{"formula": "monoclinic TaWCN", "sg": "#8", "xc": "DFT (PBEsol)", "remark": "doubtful: it includes the strain energy of another functional's geometry", "formation energy referenced to the Pmm2 phases of TaWN2 and TaWC2 [meV/atom]": -178.9}